At the HSE06 on r²SCAN geometries level, an O atom (bonded to 1 In and 2 Ga at 1.83 to 2.06 Å) in low-density amorphous InGaZnO4 (5.24 g/cm³) (quenched structure 2, no defects) (remark: such values missed their lab check; a learned potential made the glass) shows a ¹⁷O C_Q of 5.14 MHz.

According to binary-encounter-Bethe (BEB) theory on Hartree-Fock orbitals with an ωB97M-V threshold, gaseous SnHCl2 (name: dichlorohydridotin) (remark: not checked against measurements) has a total electron ionization cross section at 10 eV of 0.0922 Å², a total electron ionization cross section at 12 eV of 0.329 Å², a total electron ionization cross section at 15 eV of 1.65 Å², a total electron ionization cross section at 20 eV of 4.38 Å², a total electron ionization cross section at 30 eV of 7.76 Å² and a total electron ionization cross section at 50 eV of 10.1 Å².

At the r²SCAN on r²SCAN+rVV10 geometries level, a C atom (bonded to H and 2 C, and to Ru of the surface; one of 4 alike) of intact adsorbed aniline on clean RuAl(110) (at a coverage of 1.00/nm²) shows a net Bader charge of the carbon atom in the ground state of -0.05 e, a QTAIM charge of C in the presence of the core hole, including the hole's charge of -1.18 e, a ΔN_Bader of the adsorbate (core-hole state minus ground state, overestimates charge transfer) of 0.86 and a range (max − min) of C 1s shifts over like atoms in the initial-state approximation of 0.31 eV.

At the rev-vdW-DF2 level, an ordered monolayer of the phosphonic acid C8H19O3P (R-PO(OH)2 → RPO3H* + ½ H2, R = octyl) on clean Cu(111) (molecular coverage 5.21 nm⁻², 2 per periodic cell) (remark: this kind of calculation missed its lab check; such tilts were far too large) shows an average inclination of the tails to the substrate normal of 23.5 deg.